DFT results

ThCu2Pb2 in P4/nmm by PET-MAD-S 1.6 (machine-learned potential) → enthalpy of formation -0.08 eV atom⁻¹
Ti$_3$MoCo$_8$ in No. 160 by SevenNet-l3i5 (machine-learned potential) → enthalpy of formation -0.29 eV atom⁻¹